Compound	Space group	Case	Functional	Remark	Result
RuCo2Ag	P3m1	at 9 GPa	PBEsol	without LO-TO splitting	highest-frequency Γ mode without LO–TO splitting 336 cm^-1
MgZn3S2Se2	C2	-	SG4	doubtful: it includes the strain energy of another functional's geometry	formation enthalpy -0.81 eV per atom
CoNi2Ga	P4/mmm	-3% uniaxial strain along [001], other dimensions held	WC	-	magnetization M 0.47 μ_B/atom
ZnS	R3m	+4.5% biaxial strain in the (0001) plane, other dimensions held	Stillinger-Weber (force field)	-	wavenumber of the lowest-lying optical phonon at the Brillouin zone centre (negative if imaginary) 54.68 cm^-1